With ωB97X-D3(BJ), we obtain for the gas-phase oxidative addition of HI to RuH<sub>2</sub>(PF<sub>3</sub>)<sub>3</sub> to form RuH<sub>3</sub>I(PF<sub>3</sub>)<sub>3</sub> a Hirshfeld charge on the Ru in the first reactant of 0.06 e, a I-H distance (reacting bond in the second reactant) of 1.61 Å, a I-H Mayer bond order (reacting bond in the second reactant) of 0.99 and a Hirshfeld charge on the I in the second reactant of -0.06 e.